DFT results

| compound | space group | method | ΔEf [eV/atom] |
|---|---|---|---|
| NbPt3 | P63/mmc | SCAN | -0.81 |
| Ba2ScSbO6 | Fm-3m | DFT-PBEsol | -2.78 |